Simulation summary

According to r2SCAN, VNiSi (Pnma) (+2.25% shear strain between [001] and [100]) has a DOS near E_F (about ±0.4 eV) of 0.722 states/eV per atom, a strain energy E_s of 1.961 meV/atom and a tangential stress of 2.351 GPa.
According to r2SCAN, Ni2Pd2Au3In2 (P1) (atomic ordering with Cm symmetry) has a DOS near E_F (about ±0.4 eV) of 0.529 states/eV per atom.